DFT results

HSE06+D3(BJ) gives monoclinic tetrathiafulvalene (C6H4S4) (under an applied pressure of 2 GPa) a calculated bandgap of 1.96 eV.
r2SCAN+SOC gives Cs2Ca2H2Cl3F (C2/m) a ΔE relative to the Fmmm configuration of -2.420 meV atom⁻¹.
r²SCAN gives krypton (Kr) (Fm-3m) (under an applied pressure of 4 GPa) a CBM effective mass of 0.38 m_e. Experiment gives Kr (solid, Fm-3m) at ambient pressure an electron mass of 0.5 m_e (from Wannier series of methyl iodide impurity, impurity absorption spectra).
r²SCAN predicts that Ti3VAl2N2 (P-3m1) (P-3m1 order with 0% unlike pairs) has an enthalpy of formation of -1.20 eV atom⁻¹.